First-principles data

According to HSE, Te substituting for S (site 2 of 2) in Cd5OS4 [I-4m2] (1 in 12) has a calculated widest gap near the Fermi level of 1.519 eV and a calculated gap between filled and empty levels of 1.519 eV. At the HSE level, Cs<sub>3</sub>MgH<sub>5</sub> [I4/mcm] shows a calculated widest gap near the Fermi level of 3.417 eV and a calculated gap between filled and empty levels of 3.417 eV. According to HSE, an Al-for-Pb substitution (site 1 of 8) in Pb<sub>8</sub>S<sub>3</sub>Se<sub>3</sub>Te<sub>2</sub> [Pm] (substitution level 1/16) has a calculated widest gap near the Fermi level of 0.970 eV and a calculated gap between filled and empty levels of 0.000 eV. According to r²SCAN, a neutral Hg vacancy (site 2 of 3) in BeHg3S4 [Cm] (32-atom cell) has a calculated widest gap near the Fermi level of 0.854 eV and a calculated gap between filled and empty levels of 0.000 eV.